Computed values

r2SCAN+rVV10 gives a neutral Te vacancy in Nd5CuTe4 (space group I4/m) (remark: 4f moments left out) a change in net magnetic moment per vacancy of 0.00 μB.
r²SCAN predicts that a neutral O vacancy in MgSc2Zr4O12 (space group P-1) has a change in net magnetic moment per vacancy of 0.00 μB.
r2SCAN+U predicts that the neutral V$_{\mathrm{O}}$ defect in Rb$_2$Ti$_4$O$_9$ (space group C2/m) has a change in net magnetic moment per vacancy of 2 μB.
r2SCAN+rVV10 predicts that the neutral V$_{\mathrm{Se}}$ defect in Li$_2$ZnSe$_2$ (space group P3m1) has a change in net magnetic moment per vacancy of 0.00 μB.
r²SCAN gives a neutral Mg vacancy in Mg2Pt3In (space group Cmmm) a change in net magnetic moment per vacancy of 0.00 μB.
r²SCAN gives the neutral V$_{\mathrm{Tb}}$ defect in TbWB$_4$ (space group Pbam) (remark: 4f moments left out) a change in net magnetic moment per vacancy of 0.00 μB.
r2SCAN+rVV10 gives the neutral V$_{\mathrm{Bi}}$ defect in BiGe$_4$Te$_5$ (space group Immm) a change in net magnetic moment per vacancy of 0.00 μB.
r²SCAN gives a neutral Te vacancy in Cu2CdGeTe2Se2 (space group C2) a change in net magnetic moment per vacancy of 0.00 μB.
r²SCAN gives the neutral V$_{\mathrm{O}}$ defect in Zn$_2$HfO$_4$ (space group C2/m) a change in net magnetic moment per vacancy of 0.00 μB.
r²SCAN predicts that the neutral V$_{\mathrm{O}}$ defect in RbLaO$_2$ (space group R$\bar{3}$m) has a change in net magnetic moment per vacancy of 0.00 μB.
r²SCAN predicts that the neutral V$_{\mathrm{O}}$ defect in Y$_3$BiO$_6$ (space group R$\bar{3}$) has a change in net magnetic moment per vacancy of 0.00 μB.
r²SCAN gives the neutral V$_{\mathrm{Cu}}$ defect in Ca$_2$PtCu (space group P2$_1$/m) a change in net magnetic moment per vacancy of 0.00 μB.
r²SCAN gives the neutral V$_{\mathrm{Ca}}$ defect in Ca$_6$SnO$_8$ (space group Fm$\bar{3}$m) a change in net magnetic moment per vacancy of 2 μB.
r2SCAN+rVV10 predicts that a neutral Sb vacancy in KSbTe2 (space group R-3m) has a change in net magnetic moment per vacancy of 0.00 μB.
r2SCAN+rVV10 gives the neutral V$_{\mathrm{Ta}}$ defect in Cs$_2$TaNiTe$_4$ (space group C2/c) a change in net magnetic moment per vacancy of -1 μB.
r²SCAN gives a neutral Cu vacancy in CuSbS (space group Pnma) a change in net magnetic moment per vacancy of 0.00 μB.
r²SCAN gives the neutral V$_{\mathrm{O}}$ defect in Pb$_2$IrO$_6$ (space group Pbcn) a change in net magnetic moment per vacancy of 0.53 μB.
r2SCAN+rVV10 predicts that the neutral V$_{\mathrm{Hg}}$ defect in ordered Mg$_{0.5}$Hg$_{0.5}$Te (space group I$\bar{4}$2d) has a change in net magnetic moment per vacancy of 0.00 μB.
r²SCAN predicts that a neutral Cr vacancy in CdInCrS4 (space group Imma) has a change in net magnetic moment per vacancy of 4 μB.
r²SCAN predicts that the neutral V$_{\mathrm{N}}$ defect in Hf$_3$AlN (space group Cmcm) has a change in net magnetic moment per vacancy of 0.00 μB.
r²SCAN predicts that the neutral V$_{\mathrm{Fe}}$ defect in inverse Heusler Fe$_2$CoGa has a change in net magnetic moment per vacancy of -1.37 μB.
r²SCAN predicts that a neutral Zn vacancy in Mg2ZnSeS2 (space group Cmc21) has a change in net magnetic moment per vacancy of 0.00 μB.
r2SCAN+rVV10 predicts that the neutral V$_{\mathrm{Se}}$ defect in Hg$_2$CdSeS$_2$ (space group Cmc2$_1$) has a change in net magnetic moment per vacancy of 0.00 μB.
r²SCAN predicts that the neutral V$_{\mathrm{C}}$ defect in Zr$_3$Al$_3$C$_5$ (space group P6$_3$/mmc) has a change in net magnetic moment per vacancy of 0.00 μB.
r²SCAN gives the neutral V$_{\mathrm{Ca}}$ defect in CaPdAl (space group Pbcm) a change in net magnetic moment per vacancy of 0.00 μB.
r²SCAN predicts that a neutral Sn vacancy in YRu4Sn6 (space group I-42m) has a change in net magnetic moment per vacancy of 0.00 μB.
r2SCAN+rVV10 gives the neutral V$_{\mathrm{Cu}}$ defect in Cu$_2$BeSiTe$_4$ (space group I$\bar{4}$) a change in net magnetic moment per vacancy of 0.00 μB.
r2SCAN+rVV10 predicts that the neutral V$_{\mathrm{Te}}$ defect in AgZn$_2$AlTe$_4$ (space group I$\bar{4}$2m) has a change in net magnetic moment per vacancy of 0.00 μB.
r²SCAN predicts that the neutral V$_{\mathrm{O}}$ defect in NASICON-type NaTi$_2$(AsO$_4$)$_3$ has a change in net magnetic moment per vacancy of 0.00 μB.
r2SCANh predicts that the neutral V$_{\mathrm{Bi}}$ defect in BaBi$_2$O$_6$ (space group P$\bar{3}$1m) has a change in net magnetic moment per vacancy of 1 μB.
r²SCAN gives a neutral O vacancy in HfSi2O6 (space group C2/c) a change in net magnetic moment per vacancy of 0.00 μB.
r²SCAN predicts that the neutral V$_{\mathrm{S}}$ defect in Pd$_6$Ag$_2$S (space group Fm$\bar{3}$m) has a change in net magnetic moment per vacancy of 0.00 μB.